Calculated properties

Ta2TiNb12 (No. 87), uniaxial strain ε = -0.75% along [001] / r2SCAN meta-GGA / average transverse strain 0.274 %
HfTiCoIn (No. 99), uniaxial strain ε = -1% along [110] / DFT (PBEsol) / average transverse strain 0.480 %
Zr5Al3 (No. 140), uniaxial strain ε = -2.25% along [001] / r2SCAN meta-GGA / average transverse strain 0.520 %
MoFeIr2 (No. 123), uniaxial strain ε = +2.4% along [001] / r2SCAN meta-GGA / average transverse strain -0.648 %
Ge2Te3 (P-31m), +1.5% uniaxial strain along [0001] / r²SCAN+rVV10 / average transverse strain -0.200 %
Co2FeNiS6 (R3), -0.75% uniaxial strain along [0001] / DFT (PBEsol) / average transverse strain 0.236 %
In6TeSe2S3 (No. 156), uniaxial strain ε = -1% along [11-20] / HSE06+D3 / average transverse strain 0.209 %
Mg2NiAl (P63/mmc), -0.75% uniaxial strain along [1-100] / r2SCAN meta-GGA / average transverse strain 0.243 %
ordered Mg0.2Hg0.8S (No. 156), uniaxial strain ε = -2% along [1-100] / r2SCAN meta-GGA / average transverse strain 0.736 %
Mg3Hg2STe4 (R3m), +3% uniaxial strain along [1-100] / HSE06 hybrid DFT / average transverse strain -0.959 %
RuZrNbN2 (No. 160), uniaxial strain ε = -2% along [0001] / r2SCAN meta-GGA / average transverse strain 0.516 %
Mn8Sn (No. 139), uniaxial strain ε = +2% along [001] / r2SCAN meta-GGA / average transverse strain -0.723 %
Pt2In3 (No. 164), uniaxial strain ε = -3% along [11-20] / r2SCAN meta-GGA / average transverse strain 1.144 %
gaspéite (nickelous carbonate), uniaxial strain ε = +2% along [1-100] / r2SCAN meta-GGA (remark: not the ground state) / average transverse strain -0.603 %
CrPt4Ni3 (No. 139), uniaxial strain ε = -2.4% along [001] / DFT (PBEsol) / average transverse strain 0.854 %
15R-ZnS (R3m), -0.75% uniaxial strain along [0001] / HSE06 hybrid DFT / average transverse strain 0.175 %